- orthorhombic MgSi$_{2}$O$_{5}$ (space group #63): PBEsol mean electron effective mass 0.46 m_e
- tetragonal In$_{4}$PAs$_{2}$Sb (space group #115): HSE06 mean electron effective mass 0.03 m_e
- tetragonal Ag$_{2}$ScBO$_{4}$ (space group #82): LDA mean electron effective mass 0.50 m_e
- orthorhombic BaO$_{3}$ (space group #41): AM05 mean electron effective mass 1.33 m_e
- monoclinic TlInSe$_{2}$O$_{6}$F$_{2}$ (space group #6): HSEsol+SOC mean electron effective mass 0.61 m_e
- SrSn2Te3 (space group P-3m1): MS0 mean electron effective mass 0.18 m_e
- rhombohedral BaSr$_{2}$In$_{3}$Sn$_{3}$H$_{3}$ (space group #146): r2SCAN mean electron effective mass 0.26 m_e
- tetragonal ScAlPAs (space group #115): LDA mean electron effective mass 0.46 m_e
- tetragonal ordered BeSe$_{0.4}$Te$_{0.6}$ (space group #119): MGGAC mean electron effective mass 0.42 m_e
- Mg2LaNbO6 (space group R3): WC (remark: doubtful) mean electron effective mass 2.37 m_e
- trigonal RbAu$_{3}$S$_{2}$ (space group #164): r2SCAN (remark: doubtful: two programs disagree under PBEsol) mean electron effective mass 0.37 m_e
- Cd3AsClI2 (space group Pm): EV93 mean electron effective mass 0.20 m_e
- monoclinic MgGeSb$_{2}$O$_{8}$ (space group #12): WC mean electron effective mass 0.29 m_e
- Ba3SSe2 (space group Immm): GLLB-SC (remark: doubtful) mean electron effective mass 0.45 m_e
- tetragonal NaCu$_{2}$VSe$_{4}$ (space group #111): PBEsol (remark: doubtful) mean electron effective mass 2.45 m_e
- tetragonal SbTaO$_{4}$ (space group #88): HLE16 mean electron effective mass 1.13 m_e